| Formula | Space group | Case | Theory | Remark | Result |
|---|---|---|---|---|---|
| TaW | #65 | [010] axis strained uniaxially by -1.5% | PBEsol | - | lowest zone-centre optic mode frequency (negative when imaginary) 136.2 cm-1 |
| ordered Nb₀.₅Ta₀.₅Si | #123 | using the HfTaSi₂ cell parameters | LDA | - | density of states N(E) averaged over approximately E_F ± 0.2 eV 0.656 states/eV per atom; average Fermi velocity 5.330 10⁵ m/s |
| Li3Cd | Fm-3m | - | PBE | - | density of states N(E) averaged over approximately E_F ± 0.2 eV 0.458 states/eV per atom; average Fermi velocity 7.757 10⁵ m/s |
| ScInAl₂O₆ | #164 | - | PBEsol | - | reciprocal of the direction-averaged inverse hole effective mass 1.540 m_0 |
| Tl₃I₂Br | #187 | - | MACE-MPA-0 (machine-learned potential) | - | VRH shear modulus G 5.26 GPa; E_Hill 13.99 GPa; elastic stiffness c11 17.07 GPa; elastic stiffness c12 10.95 GPa; elastic stiffness c13 10.65 GPa; elastic stiffness c33 26.23 GPa |
| AgSbBr₄ | - | free-standing 2D crystal | LDA | doubtful | reciprocal of the direction-averaged inverse hole effective mass 0.953 m_0 |
| ordered CdTe₀.₅Se₀.₅ | #123 | - | r²SCAN+rVV10 | - | density of states N(E) averaged over approximately E_F ± 0.2 eV 0.211 states/eV per atom; average Fermi velocity 4.501 10⁵ m/s |
| CdHg₂ | #191 | - | rVV10 | - | mean atomic volume 26 Å³/atom |